Relaxed structures from a DFT study of the gas-phase reaction MoO2(acac)2 + cyclo[NHSiH2NHSiH2] → MoO(cyclo[NSiH2NHSiH2])(acac)2(OH); second reactant: a molecular model of a silazane ring of two Si, surface modeled: silicon nitride, acac: acetylacetonate

They can include metastable forms and fragments. Learned potentials proposed many of the starting structures.

A free molecule (10 C, 20 H, 1 Mo, 2 N, 6 O and 2 Si atoms, singlet), relaxed in ωB97X-D3(BJ):
41
pbc="F F F"
Mo 0.587 1.262 -1.37
C 0.429 1.544 4.257
H 1.489 1.636 4.528
H 0.038 0.566 4.579
H -0.151 2.317 4.788
C 0.26 1.727 2.759
O 1.24 2.102 2.108
C -1.076 1.471 2.251
H -1.825 1.215 3.004
C -1.533 1.596 0.962
C -3.004 1.466 0.654
H -3.588 1.159 1.531
H -3.153 0.745 -0.161
H -3.372 2.441 0.297
O -0.797 1.888 -0.073
C 0.465 -1.976 1.881
H -0.335 -2.621 2.27
H 0.777 -1.251 2.646
H 1.343 -2.598 1.641
C 0.058 -1.233 0.635
O 0.839 -0.317 0.255
C -1.113 -1.617 -0.058
H -1.701 -2.443 0.342
C -1.516 -1.054 -1.27
C -2.699 -1.62 -2.013
H -3.424 -0.816 -2.208
H -3.187 -2.437 -1.466
H -2.355 -1.99 -2.992
O -0.958 -0.059 -1.849
N 1.784 0.052 -2.22
Si 2.472 -0.097 -3.825
H 1.463 -0.387 -4.875
H 3.273 1.077 -4.25
N 3.361 -1.454 -3.231
H 4.053 -2.056 -3.638
Si 2.678 -1.34 -1.637
H 1.837 -2.502 -1.256
H 3.645 -1.061 -0.55
O 1.78 2.216 -0.389
H 1.617 2.211 0.614
O 0.299 2.24 -2.674

The reactants' complex (10 C, 20 H, 1 Mo, 2 N, 6 O and 2 Si atoms, singlet), relaxed in ωB97X-D3(BJ):
41
pbc="F F F"
Mo -1.734 1.116 -0.504
C 0.859 -0.883 -3.6
H 0.3 -0.597 -4.504
H 1.273 -1.892 -3.727
H 1.678 -0.157 -3.478
C -0.059 -0.777 -2.409
O -0.538 0.366 -2.179
C -0.349 -1.924 -1.633
H 0.095 -2.877 -1.918
C -1.228 -1.903 -0.558
C -1.599 -3.158 0.178
H -1.292 -3.065 1.231
H -2.693 -3.268 0.164
H -1.129 -4.047 -0.262
O -1.804 -0.84 -0.107
C 0.386 4.523 -2.089
H -0.064 4.365 -3.081
H -0.211 5.295 -1.578
H 1.421 4.872 -2.202
C 0.3 3.242 -1.308
O -0.911 2.823 -1.131
C 1.437 2.613 -0.832
H 2.403 3.07 -1.045
C 1.403 1.462 0.002
C 2.689 0.934 0.585
H 2.74 -0.152 0.42
H 2.675 1.096 1.674
H 3.575 1.423 0.16
O 0.347 0.856 0.313
O -3.107 1.237 -1.443
O -2.218 1.579 1.034
N -0.056 -2.591 3.753
H 0.397 -3.299 4.301
Si 0.588 -1.334 2.737
H 0.918 -1.783 1.358
H 1.815 -0.672 3.265
N -0.896 -0.495 2.973
H -1.323 0.266 2.472
Si -1.533 -1.714 4.013
H -2.769 -2.388 3.525
H -1.787 -1.323 5.428

A free molecule (10 C, 20 H, 1 Mo, 2 N, 6 O and 2 Si atoms, singlet), relaxed in ωB97X-V:
41
pbc="F F F"
Mo 0.592 1.231 -1.353
C 0.418 1.575 4.283
H 1.48 1.654 4.552
H 0.01 0.609 4.625
H -0.148 2.369 4.798
C 0.253 1.729 2.781
O 1.244 2.068 2.123
C -1.088 1.494 2.275
H -1.846 1.271 3.031
C -1.539 1.608 0.98
C -3.012 1.502 0.67
H -3.609 1.243 1.555
H -3.176 0.752 -0.119
H -3.355 2.472 0.272
O -0.794 1.865 -0.058
C 0.456 -2.002 1.87
H -0.335 -2.661 2.254
H 0.753 -1.273 2.641
H 1.347 -2.609 1.633
C 0.042 -1.26 0.625
O 0.816 -0.336 0.244
C -1.129 -1.646 -0.068
H -1.717 -2.476 0.327
C -1.529 -1.071 -1.278
C -2.713 -1.623 -2.03
H -3.437 -0.812 -2.214
H -3.204 -2.447 -1.494
H -2.371 -1.979 -3.015
O -0.963 -0.072 -1.845
N 1.797 0.03 -2.224
Si 2.46 -0.104 -3.848
H 1.443 -0.433 -4.881
H 3.219 1.092 -4.295
N 3.403 -1.432 -3.263
H 4.106 -2.014 -3.683
Si 2.751 -1.336 -1.655
H 1.955 -2.523 -1.244
H 3.727 -1.016 -0.584
O 1.784 2.179 -0.37
H 1.613 2.169 0.635
O 0.296 2.213 -2.654
